Computed values

| compound | space group | functional | result |
|---|---|---|---|
| AlSrGeH | #156 | the study of doping limits (r²SCAN, against HSE06's band edges) | p-type pinning energy relative to the VBM 0.55 eV; depth of the n-type pinning level below the bottom of the conduction band -0.21 eV; higher of the two doping limits, each measured into the gap from its band edge 0.55 eV |
| CdIn4As4Se | Pmn21 | the study of doping limits (r²SCAN, against HSE06's band edges) | p-type pinning energy relative to the VBM 0.04 eV; depth of the n-type pinning level below the bottom of the conduction band -0.932 eV |
| monoclinic TaBiBa2O6 | - | the study of doping limits (r²SCAN, against HSE06's band edges) | p-type pinning energy relative to the VBM 0.54 eV |
| ordered Bi2Te2.5S0.5 | #166 | the study of doping limits (r²SCAN+rVV10, against HSE06's band edges) | p-type pinning energy relative to the VBM -0.07 eV; depth of the n-type pinning level below the bottom of the conduction band -0.27 eV |
| ordered Cd0.2Zn0.8Te | #82 | the study of doping limits (r²SCAN+rVV10, against HSE06's band edges) | p-type pinning energy relative to the VBM -0.53 eV; depth of the n-type pinning level below the bottom of the conduction band 0.34 eV; lower of the two doping limits, each measured into the gap from its band edge -0.53 eV |
| Ga2Te3 | Imm2 | the study of doping limits (r²SCAN, against HSE06's band edges) | p-type pinning energy relative to the VBM -0.53 eV; depth of the n-type pinning level below the bottom of the conduction band 0.27 eV |
| zinc metagermanate ilmenite | - | the study of doping limits (r²SCAN, against HSE06's band edges) | p-type pinning energy relative to the VBM 1.80 eV |
| Zn2AlO2N | P63mc | the study of doping limits (r²SCAN, against HSE06's band edges) | p-type pinning energy relative to the VBM 2.22 eV; depth of the n-type pinning level below the bottom of the conduction band 0.19 eV; lower of the two doping limits, each measured into the gap from its band edge 0.19 eV |
| SnGaSbO6 | #102 | the study of doping limits (r²SCAN, against HSE06's band edges) | p-type pinning energy relative to the VBM 2.26 eV; depth of the n-type pinning level below the bottom of the conduction band -0.28 eV |
| Cd3SrO4 | #12 | the study of doping limits (r²SCAN, against HSE06's band edges) | p-type pinning energy relative to the VBM 0.69 eV; depth of the n-type pinning level below the bottom of the conduction band -1.23 eV |
| ordered MgSe0.5S0.5 | #166 | the study of doping limits (r²SCAN, against HSE06's band edges) | p-type pinning energy relative to the VBM -0.09 eV; depth of the n-type pinning level below the bottom of the conduction band -0.078 eV |
| BiNd3O6 | #148 | the study of doping limits (r²SCAN, against HSE06's band edges) | p-type pinning energy relative to the VBM 0.41 eV |
| InAsTe3 | #160 | the study of doping limits (r²SCAN+rVV10, against HSE06's band edges) | p-type pinning energy relative to the VBM 0.30 eV; depth of the n-type pinning level below the bottom of the conduction band -0.13 eV |
| MgY2Te4 | #74 | the study of doping limits (r²SCAN+rVV10, against HSE06's band edges) | p-type pinning energy relative to the VBM 0.46 eV; depth of the n-type pinning level below the bottom of the conduction band -0.28 eV; lower of the two doping limits, each measured into the gap from its band edge -0.28 eV |
| ordered HgSe0.25S0.75 | #31 | the study of doping limits (r²SCAN+rVV10, against HSE06's band edges) | p-type pinning energy relative to the VBM 0.06 eV |
| GaMg2PN4 | #7 | the study of doping limits (r²SCAN, against HSE06's band edges) | p-type pinning energy relative to the VBM 1.47 eV; depth of the n-type pinning level below the bottom of the conduction band 1.68 eV; higher of the two doping limits, each measured into the gap from its band edge 1.68 eV |
| CdRb2GeSe4 | #70 | the study of doping limits (r²SCAN, against HSE06's band edges) | p-type pinning energy relative to the VBM 0.42 eV; depth of the n-type pinning level below the bottom of the conduction band 0.63 eV |
| TaMgBiCaO6 | #7 | the study of doping limits (r²SCAN, against HSE06's band edges) | p-type pinning energy relative to the VBM 1.21 eV; depth of the n-type pinning level below the bottom of the conduction band 2.48 eV |
| CdTiNb2O8 | P2 | the study of doping limits (r²SCAN, against HSE06's band edges) | p-type pinning energy relative to the VBM 2.31 eV |
| tin(II) oxide carbodiimide | #56 | the study of doping limits (r²SCAN+rVV10, against HSE06's band edges) | p-type pinning energy relative to the VBM -0.19 eV |
| Cd3SeS2 | Cmc21 | the study of doping limits (r²SCAN, against HSE06's band edges) | p-type pinning energy relative to the VBM -0.12 eV; depth of the n-type pinning level below the bottom of the conduction band -0.904 eV |
| Hf2Sr3O7 | #68 | the study of doping limits (r²SCAN, against HSE06's band edges) | p-type pinning energy relative to the VBM 1.10 eV |
| rucklidgeite (Bi2PbTe4) | #166 | the study of doping limits (r²SCAN+rVV10, against HSE06's band edges) | p-type pinning energy relative to the VBM 0.19 eV; depth of the n-type pinning level below the bottom of the conduction band 0.41 eV |
| copper aluminum telluride | #122 | the study of doping limits (r²SCAN, against HSE06's band edges) | p-type pinning energy relative to the VBM -0.31 eV; depth of the n-type pinning level below the bottom of the conduction band 1.30 eV |
| CaPrAlO4 | Cmcm | the study of doping limits (r²SCAN, against HSE06's band edges) | p-type pinning energy relative to the VBM 1.44 eV; depth of the n-type pinning level below the bottom of the conduction band 0.26 eV; lower of the two doping limits, each measured into the gap from its band edge 0.26 eV |
| ZrRaO3 | #221 | the study of doping limits (r²SCAN, against HSE06's band edges) | p-type pinning energy relative to the VBM 0.92 eV |
| Al2CTe | #33 | the study of doping limits (r²SCAN, against HSE06's band edges) | p-type pinning energy relative to the VBM 0.33 eV; depth of the n-type pinning level below the bottom of the conduction band -0.74 eV |
| SnZnCuAgTe4 | #82 | the study of doping limits (r²SCAN+rVV10, against HSE06's band edges) | p-type pinning energy relative to the VBM -0.04 eV; depth of the n-type pinning level below the bottom of the conduction band 0.562 eV |
| InLuO3 | #185 | the study of doping limits (r²SCAN, against HSE06's band edges) | p-type pinning energy relative to the VBM 0.94 eV; depth of the n-type pinning level below the bottom of the conduction band -1.04 eV |
| Y2CS | #194 | the study of doping limits (r²SCAN, against HSE06's band edges) | p-type pinning energy relative to the VBM 0.56 eV; depth of the n-type pinning level below the bottom of the conduction band -1.08 eV |
| Y2CSe | #194 | the study of doping limits (r²SCAN+rVV10, against HSE06's band edges) | p-type pinning energy relative to the VBM 0.30 eV; depth of the n-type pinning level below the bottom of the conduction band -1.26 eV; higher of the two doping limits, each measured into the gap from its band edge 0.30 eV |
| stannite-type GaZn2CuS4 | - | the study of doping limits (r²SCAN+rVV10, against HSE06's band edges) | p-type pinning energy relative to the VBM 0.35 eV; depth of the n-type pinning level below the bottom of the conduction band 0.91 eV; lower of the two doping limits, each measured into the gap from its band edge 0.35 eV |